crystal, space group, system, method, remark, result, experimental value
Cd8Se3STe4, Pm, -, DFT (PBEsol), -, energy of mixing from Cd2SeTe and Cd2STe in the R3m structure 0.552 meV/atom, -
HgPd, "P2_13, cubic", -, DFT (r2SCAN), -, formation energy -0.16 eV per atom, "HgPd (P4/mmm): formation enthalpy -11.3 kcal/mol, or -0.245 eV/atom"
La2AsTe, "R-3m, rhombohedral", "(10-10) surface, 11.4 Å thin film", hybrid DFT (HSE06), doubtful: it includes the strain energy of another functional's geometry, surface energy 1.11 J/m², -
Zn4NiRh3, "P4/mmm, tetragonal", -, DFT (r2SCAN), -, density of states within about 0.4 eV of the Fermi level 0.546 states/eV per atom, -
CaY3Pt8, P3m1, "Ir substituting for Pt (site 2 of 4), 1 in 24", OFR2, -, density of states within about 0.4 eV of the Fermi level 0.634 states/eV per atom, -
Nb8AsP7, "Cmm2, orthorhombic", "neutral arsenic on the phosphorus site (As_P) (site 4 of 4), 32-atom simulation cell", DFT (PBEsol), -, density of states within about 0.4 eV of the Fermi level 0.264 states/eV per atom, -
SnMnS3, "P2_1/m, monoclinic", -, rev-vdW-DF2, -, magnetic moment 0.83 μB per atom, -
BiIrZr6Sb, "P-6, hexagonal", -, DFT (LDA), -, density of states within about 0.4 eV of the Fermi level 0.860 states/eV per atom, -
Cu2ZnSiS4, Pmn21, "W substituting for Si, 1 in 4", hybrid DFT (HSE06), doubtful: two programs disagree under PBEsol, largest spin moment on one atom 1.153 μB, -
chalcopyrite AlAgS2, "I-42d, tetragonal", "tin dopant on a silver site (Sn_Ag), 1/8 substitution", DFT (PBEsol), doubtful, net spin moment of the cell 0.298 μB; largest spin moment on one atom 0.056 μB, -
TiZrSeTe3, "Pm, monoclinic", "iron dopant on a titanium site (Fe_Ti), with 25% iron", r²SCAN+rVV10, -, lattice constant a 6.563 Å; lattice constant b 3.839 Å; lattice constant c 6.627 Å; mean distance from the doped site to its 6 nearest neighbours 2.728 Å; change in volume per atom -0.436 %, -
Pt2Te, "P6_3/mmc, hexagonal", "(0001) surface, 13.0 Å thin film", HISS, -, calculated band gap 0.00 eV, -
ZnSe2, "Fm-3m, cubic", -, mBEEF, -, volume 21.1 Å³ per atom, -
In2Y6O, "Fm-3m, cubic", "neutral interstitial oxygen (O_i), 36-atom supercell, referenced to the pure elements", MACE-MPA-0 (machine-learned potential), -, formation energy -6.71 eV, -
CoFeLaB2, "I-4m2, tetragonal", "neutral iron on the cobalt site (Fe_Co), 25-atom supercell, referenced to the pure elements", hybrid DFT (HSE06), doubtful: it includes the strain energy of another functional's geometry, formation energy 1.45 eV, -
Ga4InAlRb4, "Imm2, orthorhombic", -, vdW-DF-cx, doubtful: it includes the strain energy of another functional's geometry, energy of mixing from Rb4Al5In and Rb4InGa5 in the Imm2 structure -10.67 meV/atom, -
Ru3Te8, "R-3, rhombohedral", -, DFT (r2SCAN), -, lattice constant a 9.340 Å; lattice constant c 10.93 Å, -
Al3GaN2As2, "Pm, monoclinic", -, DFT (r2SCAN), -, density of states within about 0.4 eV of the Fermi level 0.031 states/eV per atom, -
CdSc2Se4, "I4_1/amd, tetragonal", "lead dopant on a scandium site (Pb_Sc), 1/8 substitution", MS0, doubtful: it includes the strain energy of another functional's geometry, substitution energy 4.49 eV, -
InCu8, "I4/mmm, tetragonal", "(100) surface, 7.8 Å thin film", r²SCAN+SOC, doubtful: it includes the strain energy of another functional's geometry, surface energy 1.57 J/m², -
LiNi2Si, Fm-3m, "(110) surface, 7.7 Å film", HISS, -, density of states within about 0.2 eV of the Fermi level 0.302 states/eV per atom, -
ZnCd4Te5, "I-4, tetragonal", -, PET-OMAD-S (machine-learned potential), -, bulk modulus 41 GPa, -
Ga3AlSb4, C2221, "neutral Ga-on-Sb antisite (next to 2 Al and 2 Ga), 32-atom cell", hybrid DFT (HSE06), "doubtful: a hybrid seldom loses a moment, so this one has probably kept a false state from its start", calculated widest gap near the Fermi level 0.573 eV; calculated gap between filled and empty levels 0.000 eV; net spin moment of the cell 0.000 μB; largest spin moment on one atom 0.000 μB, -
Cu2HgSnTe4, I-42m, "Bi substituting for Sn, 1 in 4", DFT (r2SCAN), doubtful: it includes the strain energy of another functional's geometry, substitution energy 0.73 eV, -